First-principles data

orthorhombic CoAsS(120)/monoclinic AlWO4(20-1) was studied in r2SCAN+rVV10, where its work of separation equals 0.61 J/m², its shortest distance across equals 1.86 Å and its interface dipole equals -1.10 eV.